Simulation summary

With EAM (force field), we obtain for Cu3Co5 in R-3m, No. 166 ((0001) biaxial strain, ε = +0.75%) a volume per atom of 11.5 A^3/atom.
With DFT-LDA, we obtain for NiPtCo4 in P-6m2, No. 187 a heat of formation of 0.06 eV/atom.
Calculations on PtNbTe4 in P2/m, No. 10 with rev-vdW-DF2 yield an average of the 6 shortest interatomic distances from the Nb site of 2.803 Å.
Calculations on AlAg2Ni3 in C2/m, No. 12 with TASK yield an electronic DOS in a window of about ±0.2 eV centered on the Fermi energy of 0.428 states/eV per atom.
With AK13, we obtain for ZnTlI3 in C2/m, No. 12 a k (193 nm) of 1.566 and a static refractive index n(0) averaged over directions of 2.003.
Calculations on AuAgRh8 in P2/m, No. 10 with vdW-DF3-opt1 (remark: doubtful: it includes the strain energy of another functional's geometry) yield a heat of formation of 0.08 eV/atom.
With r2SCAN+D3(BJ), we obtain for ReW2TaS8 in Cm, No. 8 ([001] axis strained uniaxially by +1%) a longest S bond length in the first coordination shell of 2.448 Å and an average transverse strain of -0.186 %.
With r2SCAN+SOC, we obtain for Ni2YB2 in Fddd, No. 70 ([001] axis strained uniaxially by +2%) a calculated bandgap of 0.00 eV.